W2RhCoAl4 in R-3m, at 12 GPa by WC → magnetic moment 0.32 μB/atom
titanium vanadium oxide TiVO₄ in I4̄m2, (001) in-plane biaxial strain of +2.4% by LDA → magnetic moment 0.14 μB/atom
CuCl2, sheet, +1% biaxial strain in its plane by PBE (remark: doubtful) → magnetic moment 0.33 μB/atom
AsGe₂S₅V in P3m1, in the Ge₂VSbS₅ lattice by LDA → magnetic moment 0.22 μB/atom